When gaseous Si(NH2)2 (name: diamidosilicon) is calculated with ωB97M-V//ωB97X-D3(BJ), the cation energy change on optimisation from the neutral molecule's geometry is -0.55 eV.

We ran ωB97M-V//ωB97X-D3(BJ) on gaseous SnCl4(OMe2) (name: tetrachloro(dimethyl ether)tin) and found that its E_cation(relaxed, weakly bound fragments) − E_cation(neutral geometry) is -1.16 eV and its E⁻(R_anion) − E⁻(R_neutral) for an anion made of weakly interacting fragments is -1.22 eV.

When gaseous MnO3 (name: manganese trioxide) is calculated with ωB97M-V//ωB97X-D3(BJ) (remark: spin-contaminated), the cation relaxation energy (E_rearranged − E_neutral geometry) is -2.12 eV.

When gaseous BiOCl (name: chlorooxobismuth) is calculated with ωB97M-V//ωB97X-D3(BJ), the cation energy change on optimisation from the neutral molecule's geometry is -0.41 eV and the anion relaxation energy (E_relaxed − E_neutral geometry) is -0.21 eV.